First-principles data

bare Si(100), with buckled dimers (p(2×2)), reaction AlMe3 → AlMe2* + Me* (dissociative adsorption), periodic cell with a 1.18 nm² cross section by r2SCAN+rVV10 (remark: its k-points omit Γ, so the gap may be too wide) => E_HOMO (slab, vs. vacuum, before reaction) -5.35 eV, vacuum-aligned lowest empty level of the slab before the surface reaction -4.90 eV
α-cristobalite SiO2(101) with 4.9 single silanols per nm², etch step (*O)2SiF2 + SF4(g) → (*O)SiF3 + *OSF3 (SF4 breaking the Si-O back bond; once the site has reacted with 1 HF), 1.63 nm² cell by r2SCAN+rVV10 => HOMO level of the slab before the etch step (E_vac = 0) -8.20 eV, LUMO level of the slab before the etch step (E_vac = 0) -1.59 eV, outward dipole moment of the cell with the products adsorbed, relative to the unreacted surface -0.08 e Å
hydroxylated monoclinic HfO2(001), with 7.6 bridging OH per nm², reaction O-H* + GaMe3 → O-GaMe2* + CH4 (first ligand exchange), periodic cell with a 1.06 nm² cross section by r2SCAN+rVV10 => E_HOMO (slab, vs. vacuum, after reaction, any gas product removed) -6.42 eV, vacuum-referenced LUMO level of the slab after the step and desorption of any gaseous product -2.03 eV, μ_after − μ_before for the surface in this step (per cell, outward component, without any gaseous product) 0.17 e Å
hydroxylated anatase TiO2(001), with 4.7 terminal OH per nm², 1.28 nm² cell by HSE06//r2SCAN+rVV10 => E_HOMO of the slab (vs. vacuum level) -8.77 eV, absolute conduction band edge energy of the slab (vacuum scale) -4.80 eV
Si3N4 (amorphous, surface NH2: 4.3 nm⁻², surface NH: 4.3 nm⁻²), etch step (*N)2(*NH)SiF + HF(g) → (*N)2SiF2 + *NH2 (HF breaking the Si-N back bond (to *NH), with a neighbouring group of the surface as the proton's relay), at the Si atom initially bonded to one F (1.61 Å) and three N (1.70, 1.78, 1.82 Å), 1.70 Å bond cleaved, 1.16 nm² surface cell by r2SCAN+rVV10 (remark: one patch of a glass that a learned potential made; one site of one small amorphous model; the surface is metastable, as it has a lower form) => HOMO level of the slab before the etch step (E_vac = 0) -4.75 eV, LUMO level of the slab before the etch step (E_vac = 0) -0.89 eV
initially bare (10-10) surface of wurtzite ZnO, with 0.7 nm⁻² O each replaced by 2 Br, lateral cell area of 1.34 nm² by r2SCAN+rVV10 => E_HOMO of the slab (vs. vacuum level) -6.19 eV, absolute conduction band edge energy of the slab (vacuum scale) -4.89 eV
amorphous Al2O3 film surface with an areal OH density of 7.2/nm², full inhibitor layer of (dimethylamino)dimethyl(3,3,3-trifluoropropyl)silane (bound by SiMe2(C2H4CF3)(NMe2) + H* → SiC5H10F3* + C2H7N), 1.8 molecules per nm² in a 1.11 nm² surface cell by r2SCAN+rVV10 (remark: one patch of a glass that a learned potential made; the slab has a lower form) => absolute energy of the slab's highest occupied level (vs. vacuum) -6.48 eV, lowest unoccupied state of the slab, referenced to vacuum -1.91 eV
Ge(100)-p(2×2) + 9.4 Br/nm², adsorbed on the bare buckled-dimer surface, lateral cell area of 1.28 nm² by r2SCAN+rVV10 (remark: a rebuilt layer, which a real surface needn't reach; this method missed its lab check on level shifts) => E_HOMO of the slab (vs. vacuum level) -6.29 eV, absolute conduction band edge energy of the slab (vacuum scale) -5.24 eV